Simulation summary

- Cs4SnPb3Br12 (Im-3m): PET-OMat-S+D3(BJ) (machine-learned potential) (remark: doubtful: the cell and its end members may not have kept one structure) CsPbBr3–CsSnBr3 mixing energy (Pm-3m endmembers as reference) 0.786 meV atom⁻¹
- Cs3Sn2PbBr9 (P-3m1): DFT (PBEsol) CsPbBr3–CsSnBr3 mixing energy (Pm-3m endmembers as reference) 0.790 meV atom⁻¹
- Cs3SnPb2Br9 (P-3m1): vdW-DF-C09 (remark: doubtful: the cell and its end members may not have kept one structure) CsPbBr3–CsSnBr3 mixing energy (Pm-3m endmembers as reference) 0.696 meV atom⁻¹
- Cs2SnPbBr6 (P4/mmm): optB88-vdW (remark: doubtful: it includes the strain energy of another functional's geometry) CsPbBr3–CsSnBr3 mixing energy (Pm-3m endmembers as reference) 1.002 meV atom⁻¹